First-principles data

Formula  Symmetry  Case  Functional  Calculated bandgap energy [eV]
Sc4CNO2  #139  -  OFR2  0.00
K2TlVSe4  #121  -2% uniaxial strain along [001]  AM05  1.28